Computed values

A carbon dopant on an aluminum site next to interstitial hydrogen (C_Al–H_i) in alpha-alumina (charge +1, spin 1/2, about C1 symmetry, nucleus: O with 1 C at 1.38 Å and 3 Al at 1.97 to 2.17 Å, 1.38 Å from the atom with the most spin) was studied in HSE06 (remark: this charge is never the stable one), where its principal component of A(¹⁷O) with the smallest absolute value equals 0.22 MHz, its intermediate-magnitude principal value of the ¹⁷O hyperfine tensor equals -2.35 MHz, its ¹⁷O A-tensor eigenvalue of largest magnitude equals -44.1 MHz and its core correction A1c to the ¹⁷O Fermi-contact hyperfine coupling equals 8.89 MHz. Within transition-state theory on rev-vdW-DF2//r2SCAN+rVV10, the reaction HfCp(OMe)3 → C8H13HfO3* + H* (by C-H scission; HfCp(OMe)3 = (cyclopentadienyl)trimethoxohafnium) at a full inhibitor layer of butanethiol (bound by BuSH → C4H9S* + ½ H2; 5.7 per nm²) on clean Ru(0001) surface (1.57 nm² periodic slab, gas held at 10 Pa) (remark: not checked against measurements; from a constrained structure, not a true saddle; the inhibitors move aside, over an unknown barrier; with estimated vibrations) is found to have a kB T² d ln k/dT for the reaction from the adsorbed state at 250 °C of 4.13 eV, a decadic logarithm of the rate coefficient in s⁻¹ for reaction out of the adsorbed state at 250 °C of -31.4 and a log10 of the reaction probability per impingement at T = 250 °C of -46.5. Within LAK on r2SCAN geometries, an O atom (bonded to 1 Ga and 3 Zn; 2.87 Å from the defect) at an O vacancy holding one H (charge +1; as H on metal; the missing O was bonded to 2 Ga and 1 Zn; nearest metals Zn at 1.9 Å, Ga at 1.9 Å, Ga at 1.9 Å, Ga at 3.2 Å and Ga at 3.4 Å) in amorphous indium gallium zinc oxide with an atomic ratio of In:Ga:Zn = 1:1:4 (remark: such values missed their lab check; a learned potential made the glass) is found to have a ¹⁷O quadrupole coupling constant (C_Q) of -2.86 MHz. a 5-atom Co cluster on α-cristobalite SiO2(101) with 4.9 F per nm² (lowest heaped or upright form) was studied in r2SCAN+rVV10, where its min. d(Co–Co), intracluster equals 2.28 Å, its shortest bond length to surface O equals 1.96 Å, its net Bader charge of the cluster equals 0.87 e, its sum of the Hirshfeld spin moments of the cluster atoms equals 10.8 Bohr magnetons and its metal–support adhesion energy of the whole cluster, with the free cluster held in its adsorbed shape (positive if bound) equals 1.35 eV. A chlorine dopant on a carbon site next to a missing silicon atom (Cl_C–v_Si) in 4H-silicon carbide (P63mc, hexagonal) (4H polytype, charge +1, spin 1, on the hexagonal site of Si and the quasi-cubic site of C, about Cs symmetry, nucleus: Si with 4 C at 1.83 to 1.91 Å, 1.83 Å from the atom with the most spin, mean of 2 alike) was studied in DD-PBE0 on HSE06 geometries, where its ∫(ρ↑ − ρ↓) dV over the atom's Voronoi cell equals 0.003 electrons. A Zn atom (bonded to 4 O; 3.62 Å from the defect) at an O vacancy (charge +2; the missing O was bonded to 1 In, 2 Ga and 1 Zn; nearest metals In at 2.4 Å, Ga at 2.5 Å, Zn at 2.5 Å, Ga at 2.7 Å and Ga at 3.3 Å) in low-density amorphous structure of InGaZnO4 at 5.53 grams per cubic centimetre was studied in LAK on r2SCAN geometries (remark: such values missed their lab check; a learned potential made the glass), where its ⁶⁷Zn quadrupolar coupling constant C_Q equals -23.2 MHz. An O atom (bonded to 1 In and 3 Ga; 3.67 Å from the defect) at interstitial H (charge +1; as a hydroxyl; nearest metals Ga at 2.4 Å, Ga at 2.6 Å, In at 2.7 Å, Ga at 2.9 Å and Ga at 3.6 Å) in indium gallium oxide (amorphous, 1 In per 5 Ga) was studied in r2SCAN (remark: not checked against measurements; a learned potential made the glass; without the cell's charged background, about 0.2 eV higher per unit of positive charge; with the core hole its sign may differ), where its initial-state O 1s core-level binding energy shift relative to the O average in the defect-free film equals -0.28 eV and its O 1s binding energy shift without final-state effects, relative to the same atom in the absence of the defect equals 0.08 eV. Within r2SCAN on r2SCAN+rVV10 geometries, a free-standing (111) film of 8 cation layers cut from polar orthorhombic (Pca21) Hf0.5Zr0.5O2 (polar axis c, Hf and Zr in alternate planes, with 4 × (O replaced by 2 F) on each face per 45 Å² cell) (remark: not checked against measurements; includes the effect of the field from its faces' net charge) is found to have a surface excess energy per unit area, averaged over the top and bottom surfaces and referenced to the crystal and free HF and H2O at 0 K of -0.911 J/m^2, a ΔE vs. bulk m-phase (P21/c) and free HF and H2O at 0 K of -106.7 meV per cation and a total-energy change per oxygen atom of the bare film replaced by 2 F, with uptake of HF and release of H2O (exothermic if negative) of -1.708 eV. Within r2SCAN, monoclinic (P21/c) HfO2 with Sr on 6.25% of the cation sites and compensating vacancies on 3.12% of the O sites, with the dopants filling adjacent cation planes in turn, normal to the polar phase's c axis (stress-free, Hf30Sr2O62 cell) (remark: not checked against measurements) is found to have a shortest pseudocubic lattice parameter of 5.158 Å, an intermediate axis length of the pseudocubic unit cell of 5.196 Å and a largest of the three pseudocubic cell lengths of 5.303 Å. An O atom (in C5O5W; bonded to C; O-C 1.13 Å) of reacted W(CO)6 (split into C5O5W (on Mo and O) and CO (on Mo)) on half-monolayer (2×1) phase of O in triply coordinated sites on Mo(110) (coverage = 0.89/nm2) was studied in r2SCAN+rVV10 (remark: other products may be lower), where its height h above the top non-H atom of the adsorbate-free slab equals 3.3 Å. The etch step (*Si)2(*SiH)SiCl + HF(g) → (*Si)2SiClF + *SiH2 (HF breaking the Si-Si dimer bond) on Si(100)-(2×1):H with one H per dimer atom (periodic slab with a lateral area of 1.18 nm²) was studied in HSE06-D3(BJ)//r2SCAN+rVV10 with a ωB97M-V cluster correction (remark: r2SCAN+rVV10 missed its lab check on barriers), where its E(TS) − E(adsorbed reactants) equals 1.79 eV, its ETS (relative to separated reactants) equals 1.50 eV and its reverse activation barrier equals 2.87 eV. Within PBEsol (partly with r2SCAN force constants) + T-matrix and Boltzmann transport, a vacancy on O's site in monoclinic gallium oxide (charge-neutral defects at 1×10²⁰ cm⁻³ on the threefold O site next to two octahedrally coordinated Ga atoms, axes chosen so that b < c < a) (remark: the same calculation in r2SCAN missed its lab check; a lower structure may have been missed; this charge state may not be the stable one) is found to have a lattice thermal conductivity κ_lat in the [100] direction at room temperature of 10.2 W/(m K), a lattice thermal conductivity along the b axis at room temperature of 16.7 W/(m K) and a phonon thermal conductivity normal to the (001) plane at room temperature of 13.6 W/(m K). Within PBEsol on HSE06 geometries, a fluorine dopant on an oxygen site next to interstitial fluorine (F_O–F_i) in monoclinic hafnium oxide (charge +1, spin 1/2, on the O site with 3 Hf at a mean 2.08 Å, about C1 symmetry, nucleus: Hf with 6 O at 2.04 to 2.22 Å and 2 F at 2.22 to 2.43 Å, 2.21 Å from the atom with the most spin) (remark: a lower, rearranged state exists) is found to have a ∫(ρ↑ − ρ↓) dV over the atom's Voronoi cell of -0.001 electrons. Within r2SCAN+rVV10, Al0.67Sc0.33N (wurtzite), In content 8.33% of cation sites (no applied stress, one quasirandom Al28Sc16In4N48 supercell, single-domain homogeneous reversal by way of the h-BN-type structure) (remark: not checked against measurements) is found to have a ΔEsw (switching barrier) of 102.3 meV per formula unit, a ΔE(reversed − initial), same dopant site occupancy of 3.9 meV per formula unit and a Psp (half the switching charge along c) of 110.3 μC cm⁻². Within a mean-field microkinetic model on r2SCAN+rVV10//rev-vdW-DF2 (worse than guessing on published processes), iridium thermal ALD on the Ir(111) surface by alternating Ir(CH2CHCH2)3 and O2 pulses (doses: 10 Pa for 2 s then 100 Pa for 10 s, with 5 s purges) (remark: this model missed its lab check; the precursor already loosens a ligand as it lands; the model has no sink for the precursor's carbon, so any that stays limits growth; self-limited growth) is found to have a net Ir growth per cycle at 300 °C of 3.3 atoms/nm². chlorine segregated at the Cu(111)∥Al-terminated wz-AlN(0001) coincidence interface (most stable solute position, Γ = 1/0.72 atoms/nm², 13:9 interface supercell, twisted by 13.9°, AlN lattice strained -2.2% and -2.2%) was studied in r2SCAN (remark: an idealized interface, with no sites tried inside the AlN), where its nearest Al neighbour distance from the Cl solute equals 2.24 Å, its nearest Cu neighbour distance from the Cl solute equals 2.62 Å, its Bader partial charge of the Cl impurity atom equals -0.78 e and its atomic volume of the Cl solute (Voronoi) equals 15.0 Å3.